Calculated properties

a-Si3N4 surface at coverages of 4.3 nm⁻² for NH2 and 4.3 nm⁻² for NH, etch step (*N)Si(OH)3 + H2O(g) + H2O(g) → *NH + H2O(g) + Si(OH)4(g) (H2O breaking the last Si-N back bond, with a second H2O as the proton's relay; once the site has reacted with 2 H2O), at the Si that starts bonded to O at 1.62, O at 1.64, O at 1.64 and N at 1.75 Å, whose 1.75 Å bond breaks, 1.16 nm² cell by transition-state theory on rev-vdW-DF2//r2SCAN+rVV10 (remark: r2SCAN+rVV10 missed its lab check on barriers; a higher saddle may lie on the way; a lower path may exist; its edge-sharing tetrahedra may be unusually reactive; one patch of a glass that a learned potential made; one site of one small amorphous model; the surface is metastable, as it has a lower form) → log10 of the rate constant in s⁻¹ for reaction from the adsorbed state at 25 °C -25.1, log10 of the rate constant in s⁻¹ for reaction from the adsorbed state at 250 °C -9.7, log10 of the rate constant in s⁻¹ for reaction from the adsorbed state at 600 °C -1.5
hydroxylated α-Al2O3(0001) (15.3 bridging OH nm⁻²), reaction O-H* + O-Si(OH)3* → (O)2Si(OH)2* + H2O (condensation; following O-H* + SiCl4 → O-SiCl3* + HCl and then O-SiCl3* + H2O → O-SiCl2(OH)* + HCl and then O-SiCl2(OH)* + H2O → O-SiCl(OH)2* + HCl and then O-SiCl(OH)2* + H2O → O-Si(OH)3* + HCl; the grafted Si is bonded to one O of the surface), 1.37 nm² cell by transition-state theory on r2SCAN+rVV10 (remark: not checked against measurements) → decadic logarithm of the unimolecular rate constant in s⁻¹ for barrier crossing at 100 °C -4.5, decadic logarithm of the unimolecular rate constant in s⁻¹ for barrier crossing at 200 °C -0.8, decadic logarithm of the unimolecular rate constant in s⁻¹ for barrier crossing at 300 °C 1.6, decadic logarithm of the unimolecular rate constant in s⁻¹ for barrier crossing at 400 °C 3.3
α-cristobalite SiO2(101) with 4.9 Q3 silanols (single Si-OH) per nm², reaction O-W(NtBu)2(NMe2)* + OH → O-W(NtBu)2(OH)* + NMe2 (ligand's substitution by a radical; following O-H* + W(NtBu)2(NMe2)2 → O-W(NtBu)2(NMe2)* + HNMe2; the grafted W is bonded to one O of the surface), 1.63 nm² cell by transition-state theory on HSE06-D3(BJ)//r2SCAN+rVV10 (remark: not checked against measurements; depends on whether the radical takes a hydrogen bond; the products lie above the transition state; the surface has already gained unpaired spins) → log10 of the rate constant in s⁻¹ from the adsorbed state at 100 °C 8.5, log10 of the rate constant in s⁻¹ from the adsorbed state at 200 °C 9.6, log10 of the rate constant in s⁻¹ from the adsorbed state at 300 °C 10.3, log10 of the rate constant in s⁻¹ from the adsorbed state at 400 °C 10.8
(OH + H)/Ge(100)-(2×1) (one pair on each dimer, every OH on the same side of the row), etch step (*Ge)2(*GeH)Ge(OH) + HBr(g) → (*Ge)2GeBr(OH) + *GeH2 (HBr breaking the Ge-Ge dimer bond), at the Ge that starts bonded to O at 1.80, Ge at 2.44, Ge at 2.45 and Ge at 2.51 Å, whose 2.51 Å bond breaks, 1.28 nm² cell by transition-state theory on HSE06-D3(BJ)//r2SCAN+rVV10 (remark: r2SCAN+rVV10 missed its lab check on barriers; a higher saddle may lie on the way; a proton is already shared or passed in the adsorbed state) → log10 of the rate constant in s⁻¹ for reaction from the adsorbed state at 25 °C -13.8, log10 of the rate constant in s⁻¹ for reaction from the adsorbed state at 250 °C -2.1, log10 of the rate constant in s⁻¹ for reaction from the adsorbed state at 600 °C 4.2
otherwise clean GaSb(110), reaction C(CH3)3* → H* + CH2C(CH3)2(g) (β-hydride elimination; the group's β H atom goes to a surface Sb atom that is bonded to its site) at two bonded surface atoms (Ga-C(CH3)3 and bare Sb), 1.58 nm² cell by transition-state theory on r2SCAN+rVV10 (remark: not checked against measurements; a lower path may exist) → log10 kIS→TS (k in s⁻¹, IS = start of the path) at 400 °C 0.5, log10 kIS→TS (k in s⁻¹, IS = start of the path) at 550 °C 2.9, log10 kIS→TS (k in s⁻¹, IS = start of the path) at 700 °C 4.5
fluorinated rutile SnO2(110) (4.7 nm⁻² terminal F, 4.7 nm⁻² bridging F), etch step *SnF2 + HCl(g) → *SnF2-Cl + H (on 1 O) (HCl splitting its H-Cl bond), at a site with one Sn that starts bonded to O at 2.02, O at 2.02, O at 2.03, O at 2.03, F at 2.08 and F at 2.08 Å, 1.29 nm² cell by transition-state theory on r2SCAN+rVV10 (remark: not checked against measurements; may be too low, as electrons may enter the slab's coarsely sampled conduction band; sensitive to the slab's thickness) → log10 of the rate constant in s⁻¹ for reaction from the adsorbed state at 25 °C -11.2, log10 of the rate constant in s⁻¹ for reaction from the adsorbed state at 250 °C -2.0, log10 of the rate constant in s⁻¹ for reaction from the adsorbed state at 600 °C 2.9
Si(100)-(2×1):OH,H (1 OH + 1 H per dimer, all OH on one side of the row), reaction O-H* + O-AlMe(OiPr)* → (O)2Al(OiPr)* + CH4 (later ligand exchange; following O-H* + AlMe2(OiPr) → O-AlMe(OiPr)* + CH4; the grafted Al is bonded to one O and one OH of the surface), 1.18 nm² cell by transition-state theory on HSE06-D3(BJ)//r2SCAN+rVV10 (remark: r2SCAN+rVV10 missed its lab check on barriers) → decadic logarithm of the unimolecular rate constant in s⁻¹ for barrier crossing at 100 °C 2.5, decadic logarithm of the unimolecular rate constant in s⁻¹ for barrier crossing at 200 °C 4.7, decadic logarithm of the unimolecular rate constant in s⁻¹ for barrier crossing at 300 °C 6.1, decadic logarithm of the unimolecular rate constant in s⁻¹ for barrier crossing at 400 °C 7.1
Si(110) with H termination away from the reaction site, reaction GeH3* → GeH* + H2(g) (elimination from an adsorbed fragment; the group's H leaves with one of its own H atoms) at two bonded surface atoms (Ge-GeH3 and Ge-H), 1.25 nm² cell by transition-state theory on ωB97M-V//r2SCAN+rVV10 (remark: not checked against measurements; a higher saddle may lie on the way; the surface rearranged as it relaxed) → common logarithm of the reaction rate constant over the barrier (s⁻¹) at T = 400 °C -0.2, common logarithm of the reaction rate constant over the barrier (s⁻¹) at T = 600 °C 2.9, common logarithm of the reaction rate constant over the barrier (s⁻¹) at T = 800 °C 4.9, common logarithm of the reaction rate constant over the barrier (s⁻¹) at T = 1000 °C 6.2
bare Al(111), reaction F* + SiF3* → SiF4 (ligand's removal by a reducing agent's fragment; following SiF4 → SiF3* + F*; the grafted Si is bonded to one Al of the surface), 1.10 nm² cell by transition-state theory on rev-vdW-DF2//r2SCAN+rVV10 (remark: not checked against measurements; the reference surface isn't in its lowest form) → common logarithm of the reaction rate constant over the barrier (s⁻¹) at T = 100 °C 8.6, common logarithm of the reaction rate constant over the barrier (s⁻¹) at T = 200 °C 9.3, common logarithm of the reaction rate constant over the barrier (s⁻¹) at T = 300 °C 9.7, common logarithm of the reaction rate constant over the barrier (s⁻¹) at T = 400 °C 10.0
otherwise clean GaAs(110) under +1.5% in-plane strain, reaction H* + H* → H2(g) (recombinative desorption) at two bonded surface atoms (Ga-H and As-H), 1.39 nm² cell by transition-state theory on rev-vdW-DF2//r2SCAN+rVV10 (remark: r2SCAN+rVV10 missed its lab check on barriers; a higher saddle may lie on the way) → common logarithm of the reaction rate constant over the barrier (s⁻¹) at T = 400 °C 3.9, common logarithm of the reaction rate constant over the barrier (s⁻¹) at T = 550 °C 5.6, common logarithm of the reaction rate constant over the barrier (s⁻¹) at T = 700 °C 6.8